Computed values

Crystal	Symmetry	Case	Functional	Remark	Overall reaction energy per atom removed [eV]
Y<sub>2</sub>O<sub>3</sub> (bulk)	Ia-3	etch reaction 1/2 Y2O3(s) + 3 Hdmae(g) → Y(dmae)3(g) + 1.5 H2O(g) (dmae = 2-dimethylaminoethoxide)	ωB97M-V//r2SCAN+rVV10	only r2SCAN+rVV10 has a lab check's verdict	1.10
ScF3(100) at its fivefold site	-	reaction Sc* + 3 F* + 3 HNMe2(g) → Sc vacancy + Sc(NMe2)3(g) + 3 HF(g) at a top Sc atom (originally bonded to 5 F), 1.62 nm² cell	rev-vdW-DF2//r2SCAN+rVV10	r2SCAN+rVV10 missed its lab check on which materials etch; includes a rearrangement of the surface; the vacancy's form may be peculiar to r2SCAN+rVV10	9.00
bare CuO(111) surface	-	reaction Cu* + 2 HCl(g) + 2 NH3(g) → Cu vacancy holding 2 H + CuCl2(NH3)2(g) at a top Cu atom (originally bonded to 3 O), 1.39 nm² supercell	RPBE//r2SCAN+rVV10	not checked against measurements; another spin state is close in energy; its electronic state is in doubt; r2SCAN+rVV10 distorts this crystal's cell	-2.18
fluorinated monoclinic HfO2(-111), with 18.3 F per nm²	-	reaction Hf* + 4 F* + 3 HBr(g) → Hf vacancy + HfFBr3(g) + 3 HF(g) at a top Hf atom (originally bonded to 6 F; already out on the surface, 6.3 Å from its lattice site), in a rebuilt form of the surface, 1.31 nm² cell	ωB97M-V//r2SCAN+rVV10	r2SCAN+rVV10 missed its lab check on which materials etch; the surface has many rebuilt forms, and lower ones may exist; the surface is metastable, as it has a lower form	3.16
α-AlF<sub>3</sub>(01-12) with one extra AlF<sub>3</sub> formula unit	-	reaction Al* + 3 F* + N2H4(g) → AlF3(N2H4)(g) at the added Al atom (originally bonded to 5 F), 1.92 nm² supercell	r2SCAN+rVV10	not checked against measurements	1.59
(110) facet of CoF<sub>2</sub>	-	reaction Co* + 2 F* + CH4(g) → Co vacancy + CoF(CH3)(g) + HF(g) at a top Co atom (originally bonded to 5 F), 1.25 nm² supercell	HSE06-D3(BJ)//r2SCAN+rVV10	r2SCAN+rVV10 missed its lab check on which materials etch	5.62
(001) facet of CuCl<sub>2</sub>	-	reaction Cu* + 2 Cl* + CNCH3(g) → Cu vacancy + CuCl2(CNCH3)(g) at a top Cu atom (originally bonded to 4 Cl), 1.67 nm² supercell	r2SCAN+rVV10	not checked against measurements; a lower magnetic state may exist	2.14
MnCl<sub>2</sub> (bulk)	R-3m	etch reaction MnCl2(s) + CH3SH(g) → MnCl(SCH3)(g) + HCl(g)	RPBE//r2SCAN+rVV10	only r2SCAN+rVV10 has a lab check's verdict	1.53
β-ZrF<sub>4</sub>(100) + 1 ZrF<sub>4</sub> unit	-	reaction Zr* + 4 F* + 2 Hdmae(g) → ZrF2(dmae)2(g) + 2 HF(g) (dmae = 2-dimethylaminoethoxide) at the added Zr atom (originally bonded to 6 F), 1.54 nm² supercell	HSE06-D3(BJ)//r2SCAN+rVV10	r2SCAN+rVV10 missed its lab check on which materials etch	1.43
non-crystalline HfOF<sub>2</sub>	-	reaction Hf* + 4 F* + 4 SiI4(g) → Hf vacancy + HfI4(g) + 4 SiFI3(g) at a top Hf atom (originally bonded to 6 F), 1.39 nm² supercell	HSE06-D3(BJ)//r2SCAN+rVV10	r2SCAN+rVV10 missed its lab check on which materials etch; one site of one small amorphous model	1.87
NiO (bulk)	Fm-3m	etch reaction NiO(s) + 2 HCl(g) + NH3(g) → NiCl2(NH3)(g) + H2O(g)	ωB97M-V//r2SCAN+rVV10	only r2SCAN+rVV10 has a lab check's verdict	-0.20
GaF3(01-12) at its fivefold site	-	reaction Ga* + 3 F* + 3 Hdmae(g) → Ga vacancy + Ga(dmae)3(g) + 3 HF(g) (dmae = 2-dimethylaminoethoxide) at a top Ga atom (originally bonded to 5 F), 2.01 nm² cell	rev-vdW-DF2//r2SCAN+rVV10	r2SCAN+rVV10 missed its lab check on which materials etch	3.12
CrF<sub>3</sub>(01-12) (5-fold-coordinated site)	-	reaction Cr* + 3 F* + 2 Hhfac(g) → Cr vacancy + CrF(hfac)2(g) + 2 HF(g) at a top Cr atom (originally bonded to 5 F), 1.27 nm² supercell	r2SCAN+rVV10	this method missed its lab check on which materials etch; includes a rearrangement of the surface	4.55
NiF<sub>2</sub> (bulk)	P42/mnm	etch reaction NiF2(s) + HBr(g) → NiFBr(g) + HF(g)	r2SCAN+rVV10	-	2.83
Ni(111) (one adatom)	-	reaction Ni* + 2 HCl(g) + PMe3(g) → NiCl2(PMe3)(g) + H2(g) at the added Ni atom (originally bonded to 3 Ni), 1.30 nm² supercell	rev-vdW-DF2//r2SCAN+rVV10	not checked against measurements; a structure isn't fully relaxed; another spin state is close in energy	-1.65
CuCl(110)	-	reaction Cu* + Cl* + Hacnac(g) → Cu vacancy + Cu(acnac)(g) + HCl(g) (acnac = 4-iminopent-2-en-2-olate) at a top Cu atom (originally bonded to 3 Cl), 1.60 nm² cell	RPBE//r2SCAN+rVV10	r2SCAN+rVV10 missed its lab check on which materials etch; the whole slab distorted, so it may not be the real surface	1.81
chlorinated m-HfO<sub>2</sub>(-111) with 9.2 Cl/nm²	-	reaction Hf* + 4 Cl* + 2 SMe2(g) → Hf vacancy + HfCl4(SMe2)2(g) at a top Hf atom (originally bonded to 4 O and 3 Cl), 1.31 nm² supercell	RPBE//r2SCAN+rVV10	not checked against measurements; includes the strain of a crowded layer; may include a rearrangement of the surface	-2.93
ZnF<sub>2</sub> (bulk)	P42/mnm	etch reaction ZnF2(s) + NMe3(g) → ZnF2(NMe3)(g)	HSE06-D3(BJ)//r2SCAN+rVV10	only r2SCAN+rVV10 has a lab check's verdict	1.54
(-111) facet of HfF<sub>4</sub>	-	reaction Hf* + 4 F* + Ga(NMe2)3(g) → Hf vacancy + HfF3(NMe2)(g) + GaF(NMe2)2(g) at a top Hf atom (originally bonded to 6 F), 1.78 nm² supercell	rev-vdW-DF2//r2SCAN+rVV10	r2SCAN+rVV10 missed its lab check on which materials etch	2.71